We ran r2SCAN+rVV10 on ZnTlRbI4 (P21/m) and found that its number of 4p electrons per rubidium atom in filled states is 6.0, its occupied Rb 4p band centre relative to the VBM is -9.91 eV, its number of 6s electrons per thallium atom in filled states is 2.0, its occupied Tl 6s band centre relative to the VBM is -3.91 eV, its number of 6p electrons per thallium atom in filled states is 0.9 and its number of 3d electrons per zinc atom in filled states is 10.